Simulation summary

Task: estimate the SevenNet-l3i5 (machine-learned potential) result for Ba2O6SnTi [Fm-3m].
Answer: E_form -2.65 eV per atom

Q: What does MS1 give for BaCuSr2 [R-3m] (remark: doubtful: it includes the strain energy of another functional's geometry)?
A: The E_form is 0.06 eV per atom.

Q: What does LDA give for Co2CuNbTi [Pmc21]?
A: The E_form is -0.20 eV per atom.

Q: What does PBEsol give for Al8CoCu4Rh3 [Imm2]?
A: The E_form is -0.63 eV per atom.

Q: What does PET-OMat-S (machine-learned potential) give for CFe2Sc2Sn2 [C2/m]?
A: The E_form is -0.36 eV per atom.

Q: What does PBEsol give for GaTiZn [P-6m2]?
A: The E_form is -0.38 eV per atom.

Q: What does PET-MAD-S 1.6 (machine-learned potential) give for Sn2YZn [P4/nmm]?
A: The E_form is -0.50 eV per atom.

Q: What does r2SCAN+D3(BJ) give for a sheet of ZrS2 [R-3m] (1 layer)?
A: The E_form is -1.80 eV per atom.

Task: estimate the SevenNet-l3i5 (machine-learned potential) result for NbPt8 [I4/mmm].
Answer: E_form -0.39 eV per atom

Q: What does AM05 give for BiO4V [C2] (remark: doubtful: it includes the strain energy of another functional's geometry)?
A: The E_form is -1.91 eV per atom.

Q: What does HSE06 give for Cu2GeSeTe2 [Imm2] (remark: doubtful: it includes the strain energy of another functional's geometry)?
A: The E_form is -0.22 eV per atom.

Task: estimate the PBEsol result for K3NbO2SSe [Cm].
Answer: E_form -1.73 eV per atom

Task: estimate the HSE06+D3(BJ) result for a 2D sheet of NbTe8Zr3 [R-3m] (1 layer) (remark: doubtful: it includes the strain energy of another functional's geometry).
Answer: E_form -0.66 eV per atom

Task: estimate the HSE06 result for Al6CaPt2Sr [Amm2].
Answer: E_form -0.74 eV per atom

Q: What does MACE-MPA-0 (machine-learned potential) give for Y4AlSe2 [Cmcm]?
A: The E_form is -1.13 eV per atom.

Task: estimate the LDA result for N2VZr2 [C2/m] (remark: doubtful: it includes the strain energy of another functional's geometry).
Answer: E_form -1.70 eV per atom

Q: What does PET-OMat-S (machine-learned potential) give for InIr4Sc5 [P4/mmm]?
A: The E_form is -0.91 eV per atom.

Q: What does r2SCAN+rVV10+SOC give for Al3GaLa [I4mm] (remark: doubtful: it includes the strain energy of another functional's geometry)?
A: The E_form is -0.48 eV per atom.

Q: What does r2SCAN give for AlGaGe2Mn2 [Imma]?
A: The E_form is -0.16 eV per atom.

Task: estimate the r2SCAN+rVV10+SOC result for Sc3Pd2In3 [P-62m] (remark: doubtful: it includes the strain energy of another functional's geometry).
Answer: E_form -0.79 eV per atom

Q: What does HSE06 give for Hf2NbAl [Cmcm] (remark: doubtful: it includes the strain energy of another functional's geometry)?
A: The E_form is -0.23 eV per atom.

Q: What does PET-OMat-S (machine-learned potential) give for InLiMn4Rh6 [I4/mmm]?
A: The E_form is -0.25 eV per atom.

Task: estimate the BLYP result for Cd4S3Se [Amm2] (remark: doubtful: it includes the strain energy of another functional's geometry).
Answer: E_form -0.66 eV per atom

Q: What does HSE06 give for Sc2InSe [P63/mmc] (remark: doubtful: it includes the strain energy of another functional's geometry)?
A: The E_form is -1.12 eV per atom.

Task: estimate the r2SCAN result for Au5Pd3Rh [Imm2].
Answer: E_form -0.01 eV per atom

Task: estimate the PBEsol result for Co5Fe3 [I4/mmm].
Answer: E_form 0.05 eV per atom

Task: estimate the SOGGA result for Cd3RhYZn [R3m].
Answer: E_form -0.23 eV per atom

Q: What does PET-OMat-S (machine-learned potential) give for AgMgY [P-62m]?
A: The E_form is -0.29 eV per atom.

Task: estimate the PBEsol result for Ag2GeHgS3Te [Cm].
Answer: E_form -0.18 eV per atom

Q: What does HSE06 give for CCr2Rh2 [R-3m] (remark: doubtful: it includes the strain energy of another functional's geometry)?
A: The E_form is 0.31 eV per atom.

Q: What does MACE-MPA-0 (machine-learned potential) give for S4Sc5SeSi [C2/m]?
A: The E_form is -1.66 eV per atom.

Task: estimate the r2SCAN result for Cs2H2SSe [P-1].
Answer: E_form -0.89 eV per atom